Computed values

PBEsol run on SnCoO2 (No. 194), on the lattice of CrSnO2 finished: density of states within about 0.2 eV of the Fermi level = 0.210 states/eV per atom
MS-PBEl run on Al3Ta2 (No. 12) finished: density of states within about 0.2 eV of the Fermi level = 0.421 states/eV per atom
MS-B86bl run on Mn2As (No. 129) finished: density of states within about 0.2 eV of the Fermi level = 0.530 states/eV per atom, spin polarisation near the Fermi level = -19.73 %, largest spin moment on one atom = 3.286 μB; vs measured: ordered moment 3.7 μB (for Mn, site I, neutron diffraction)
mBEEF run on Y2AuAg3 (P4mm) finished: density of states within about 0.2 eV of the Fermi level = 0.362 states/eV per atom
PBEsol run on SnGaTi4 (No. 187), -1.5% biaxial strain in the (11-20) plane finished: density of states within about 0.2 eV of the Fermi level = 0.999 states/eV per atom, energy relative to the unstrained cell = 5.533 meV/atom, mean in-plane stress, positive in tension = -3.766 GPa
r2SCAN run on Ta6O (No. 12), +2.4% biaxial strain in the (001) plane, other dimensions held finished: density of states within about 0.2 eV of the Fermi level = 0.503 states/eV per atom, energy relative to the unstrained cell = 28.09 meV/atom, mean in-plane stress, positive in tension = 10.92 GPa
WC run on Zr2InN (P63/mmc), -0.75% biaxial strain in the (0001) plane finished: density of states within about 0.2 eV of the Fermi level = 0.397 states/eV per atom
rSCAN run on Sn2Au (No. 166), +1.5% shear strain between [11-20] and [0001] finished: density of states within about 0.2 eV of the Fermi level = 0.477 states/eV per atom, mean Fermi velocity = 9.869 10⁵ m/s
MS0 run on Hf2Ge (I4/mcm), +4.5% uniaxial strain along [100], other dimensions held (remark: doubtful) finished: density of states within about 0.2 eV of the Fermi level = 0.352 states/eV per atom
MN12-L run on Pd5CaSi (No. 123) finished: density of states within about 0.2 eV of the Fermi level = 0.280 states/eV per atom
SG4 run on CuPdSrGe2 (No. 119), at 16 GPa finished: density of states within about 0.2 eV of the Fermi level = 0.449 states/eV per atom
r2SCAN run on InZn2Mg4 (No. 166), on the lattice of Mg4Au2In finished: density of states within about 0.2 eV of the Fermi level = 0.353 states/eV per atom
HSE06 run on NaCl-type GaTe finished: density of states within about 0.2 eV of the Fermi level = 0.387 states/eV per atom, mean Fermi velocity = 11.68 10⁵ m/s
LAK run on MoRuTi2C4 (No. 10) finished: density of states within about 0.2 eV of the Fermi level = 0.274 states/eV per atom
revTPSS run on Ni2PdHfGe2 (No. 99), +2% biaxial strain in the (001) plane finished: density of states within about 0.2 eV of the Fermi level = 0.947 states/eV per atom
optB88-vdW run on AuZrCl6 (No. 2), -2% biaxial strain in the (010) plane finished: density of states within about 0.2 eV of the Fermi level = 0.571 states/eV per atom, energy relative to the unstrained cell = 4.275 meV/atom, mean in-plane stress, positive in tension = -1.420 GPa
SCAN+rVV10 run on SrRu3Ga2 (P6/mmm) finished: density of states within about 0.2 eV of the Fermi level = 0.588 states/eV per atom, spin polarisation near the Fermi level = -32.57 %, largest spin moment on one atom = 0.942 μB
r2SCAN run on Cu2NiTi (No. 129) finished: density of states within about 0.2 eV of the Fermi level = 0.463 states/eV per atom
PBEsol run on Ru2Nb2CN (No. 6) finished: density of states within about 0.2 eV of the Fermi level = 0.683 states/eV per atom, shear modulus (Hill average) = 89.45 GPa, Young's modulus (Hill average) = 238.1 GPa, Drude plasma energy (mean over directions) = 3.318 eV, resistivity times mean free path, ρλ (mean over directions) = 13.44 10⁻¹⁶ Ω m², Poisson's ratio (Hill average) = 0.331
HSEsol run on Ga3InNAs3 (No. 6), +3% biaxial strain in the (010) plane, other dimensions held finished: density of states within about 0.2 eV of the Fermi level = 0.024 states/eV per atom, energy relative to the unstrained cell = 23.64 meV/atom, mean in-plane stress, positive in tension = 5.855 GPa
MS1 run on IrPdGe (No. 186) finished: density of states within about 0.2 eV of the Fermi level = 0.407 states/eV per atom
HSE06 run on InSn (P4/mmm), at 1 GPa finished: density of states within about 0.2 eV of the Fermi level = 0.434 states/eV per atom, mean Fermi velocity = 12.28 10⁵ m/s
SG4 run on Cu4Hg (No. 87), +1% uniaxial strain along [110] finished: density of states within about 0.2 eV of the Fermi level = 0.286 states/eV per atom, energy relative to the unstrained cell = 0.223 meV/atom, uniaxial stress, positive in tension = 0.778 GPa
WC run on GaFe2Mn (No. 225), on the lattice of MnFe2Si finished: density of states within about 0.2 eV of the Fermi level = 0.365 states/eV per atom, mean Fermi velocity = 1.666 10⁵ m/s, spin polarisation near the Fermi level = 70.40 %, largest spin moment on one atom = 2.102 μB